Simulation summary

formula	system	method	remark	result
oxygen vacancy in amorphous InGaZnO4	mean over 7 sites with 2 Ga + 1 Zn around the O site, Fermi level at the conduction band minimum, against ½O2	DFT-HSE06	a learned potential made the glass; not checked against measurements; some of its traps are shallow in r2SCAN, and may ionise in a larger cell	energy required to form the defect in charge state 0 3.65 eV
amorphous indium zinc oxide (1:2 In:Zn) with one O replaced by F	at an O site originally bonded to Zn at 1.96 Å, Zn at 2.03 Å, In at 2.06 Å, In at 2.46 Å, Fermi level at the conduction band minimum, against ½F2 and ½O2	HISS	a learned potential made the glass; not checked against measurements; one site in one model	energy required to form the defect in charge state +1 -1.31 eV; energy required to form the defect in charge state -1 -0.32 eV